## GaAl2PAs2 in I-4m2, (100) surface, 6.0 Å film
HSE06@PBE results
conduction band minimum below the vacuum level: 4.77 eV

## (11-20)-oriented trigonal GeSi2Sn surface in P3m1, 8.1 Å film, hydrogen-capped
PBEsol results
conduction band minimum below the vacuum level: 3.36 eV

## zinc-blende AlP in F-43m, (110) surface, 7.7 Å film
PBE results
conduction band minimum below the vacuum level: 4.39 eV

## Mg3ZnO4 in P4/mmm, (110) surface, 4.3 Å film
HSE06 results
conduction band minimum below the vacuum level: 2.24 eV

## (11-20)-oriented trigonal AlAsGa2P2 surface in P3m1, 3.9 Å film
HSE06@PBE results
conduction band minimum below the vacuum level: 3.40 eV

## (11-20)-oriented hexagonal CCaFKO3 surface in P-6m2, 10.3 Å film
PBE results
conduction band minimum below the vacuum level: 1.70 eV

## monoclinic MoS4W in Pm, 2D sheet, 4 layers
PBE+D3(BJ) results
remark: doubtful
conduction band minimum below the vacuum level: 4.33 eV

## BiSbTe3 in C2/m, sheet, 1 layer
LDA results
conduction band minimum below the vacuum level: 4.59 eV

## (110)-oriented chalcopyrite AgGaS2 surface in I-42d, 8.2 Å film
HSE06@PBE results
conduction band minimum below the vacuum level: 3.94 eV

## AlBNAs in R3m, (11-20) surface, 6.5 Å film
LDA results
conduction band minimum below the vacuum level: 3.98 eV

## r-BN in R3m, sheet, 4 layers
rev-vdW-DF2 results
remark: doubtful
conduction band minimum below the vacuum level: 1.61 eV
experiment: BN (cubic, F-43m): electron affinity = -0.3 eV

## SnGe5 in Imm2, (010) surface, 12.4 Å film, hydrogen-capped
WC results
conduction band minimum below the vacuum level: 3.80 eV

## (10-10)-oriented WZ InP surface, 7.3 Å film
PBE results
conduction band minimum below the vacuum level: 4.04 eV
experiment: InP (zinc blende, F-43m): electron affinity = 4.38 eV (300 K)

## (110)-oriented AlAs surface, 4.1 Å film
HSE06@PBE results
conduction band minimum below the vacuum level: 3.41 eV
experiment: AlAs (zincblende, F-43m): electron affinity = 3.5 eV (298 K)

## (111)-oriented cubic Cu2O surface in Pn-3m, 7.3 Å film
PBEsol results
conduction band minimum below the vacuum level: 4.31 eV
experiment: Cu2O (cuprite, Pn-3m): electron affinity = 3.3 eV (approximate)

## (001)-oriented Ge-III surface, 7.2 Å film, hydrogen-capped
PBE results
conduction band minimum below the vacuum level: 3.74 eV